DFT results

IrAl (Pm-3m), free-standing 2.33 nm thick (110) film, 11 atomic layers, 300 K, current along [1-10] by PBEsol + non-self-consistent spin-orbit coupling on rescaled r²SCAN geometries (remark: not checked against measurements) => ballistic conductance per unit width for a Fermi level shift of -0.2 eV 8.02 G₀/nm, ballistic conductance per unit width for a Fermi level shift of -0.1 eV 7.42 G₀/nm, ballistic conductance per unit width for a Fermi level shift of +0.1 eV 7.18 G₀/nm, ballistic conductance per unit width for a Fermi level shift of +0.2 eV 8.30 G₀/nm
polar o-HfO2 with 6.25% of the cations replaced by Ti, uniform cation-plane-crossing switching path through Pbcm (oxygen crosses), (111) film, ε_biax = 0%, one quasirandom Hf30Ti2O64 cell by HSE06 on r²SCAN+rVV10 geometries => computed band-gap energy (at the transition state) 4.71 eV
polar orthorhombic (Pca21) ZrO2 with 12.5% Ge on the cation sites, the dopants filling adjacent cation planes in turn, normal to the a axis, Zr28Ge4O64 periodic cell, no epitaxial constraint, relaxed lattice by LDA (remark: not checked against measurements) => a-axis lattice constant 5.185 Å, unit-cell parameter b 4.992 Å, lattice parameter c 5.028 Å
amorphous SiO2 with 4.1 OH per nm², reaction [C7H18NO2Si]* + Ru(tmm)(CO)3 → [C7H18NO2Si]Ru(tmm)(CO)2* + CO (Ru(tmm)(CO)3 = tricarbonyl(trimethylenemethane)ruthenium) at a full inhibitor layer of (3-aminopropyl)triethoxysilane (bound by APTES + H* → SiC7H18NO2* + C2H6O; 1.4 per nm²), less one molecule per cell,, 1.45 nm² cell by r²SCAN+rVV10 (remark: an unconfirmed saddle; one patch of a glass that a learned potential made; the slab has a lower form) => TS bond length of the reacting Ru–N pair 2.80 Å, TS bond length of the reacting Ru–C pair 2.48 Å
Pca2_1 HfO2 (011) slab in vacuum (12 cation layers), polar c axis, bare surfaces by one-shot HSE06 on r²SCAN+rVV10 orbitals and geometries (remark: not checked against measurements; includes the effect of the field from its faces' net charge; it may have no barrier to the lower form; only metastable) => slab energy in excess of the bulk crystal divided by the total area of both surfaces 1.956 J m-2, ΔE vs. bulk monoclinic (P21/c) 449.6 meV per cation
Si(100)-(2×1) passivated with one H per dimer atom (two per dimer) at an adsorbed HF coverage of 1.7 per nm², 1.18 nm^2 surface supercell by r²SCAN+rVV10 (remark: a rebuilt layer, which a real surface needn't reach) => average Bader charge, before surface modification, on surface Si atoms that receive 1 added H 0.68 e, final-state mean Bader charge of surface silicon bonded to 1 added H 1.38 e, initial mean bond distance to back-bonded Si neighbours, intact bonds, for surface Si that takes up 1 added H 2.356 Å, ⟨d(Si–Si)⟩ of the intact back bonds after modification for surface Si bonded to 1 of the added H atoms 2.348 Å
CsCl-type osmium monosilicide, single-crystalline, specularity parameter p = 0, average over crystal orientations by r²SCAN+SOC + a Boltzmann size-effect model (remark: not checked against measurements; its bulk resistivity comes from a calculation that missed its lab check) => resistivity of a 5 nm wide square wire at 295 K 49.6 uOhm cm, resistivity of a 10 nm wide square wire at 295 K 28.7 uOhm cm, resistivity of a 20 nm wide square wire at 295 K 17.9 uOhm cm, resistivity of a 50 nm wide square wire at 295 K 11.1 uOhm cm
InGaZnO4 in a low-density amorphous state at 5.53 g/cm³, H on metal at an O vacancy holding two H (charge 0) by r2SCAN (remark: such values missed their lab check, which had only other elements; a learned potential made the glass; some sites aren't minima in HSE06; some sites include a lasting rearrangement of the glass) => size of the quadrupole coupling C_Q of ²H (mean over the 3 sites where it's bonded to 1 In and 1 Ga) 0.069 MHz, size of the quadrupole coupling C_Q of ²H (mean over the 4 sites where it's bonded to 1 In and 1 Zn) 0.066 MHz